Simulation summary

YAgP2Se6 (space group #163); r2SCAN+rVV10 shifted to the HSE06 gap; refractive index at 589 nm (across c): 3.01; refractive index at 589 nm (along c): 2.65
Ti5O9 (space group #2); r2SCAN+U shifted to the HSE06 gap; refractive index at 589 nm (at 53° from a): 1.05; refractive index at 589 nm (at 20° from b): 2.15; refractive index at 589 nm (at 52° from a): 2.44